r2SCAN on HSE06 geometries run on low quartz (SiO2), Na_i–B_Si center, charge +1, spin 1/2, about C1 symmetry, nucleus: Na with 6 O at 2.20 to 2.62 Å, part of the defect, 2.26 Å from the atom with the most spin (remark: not fully relaxed; the isotropic part lacks core polarization) finished: ²³Na Fermi contact term = -4.88 MHz, ²³Na dipolar hyperfine coupling T (A∥ = a_iso + 2T) = 0.81 MHz